Simulation summary

formula & symmetry & theory & formation energy [eV/atom] & measured \\
\hline
K2Mg(CO3)2 (dipotassium magnesium dicarbonate) & No. 166 & optB88-vdW & -2.10 & - \\
antifluorite disodium telluride & - & SCAN & -1.08 & formation enthalpy = -84 kcal/mol (298 K) \\
BeAl6O10 (beryllium hexaaluminate) & No. 14 & HSE06 & -3.12 & BeAl6O10 (phase not stated): formation enthalpy = -1342.6 kcal/mol (298 K) \\
santarosaite (copper(II) metaborate) & - & BLYP & -1.96 & - \\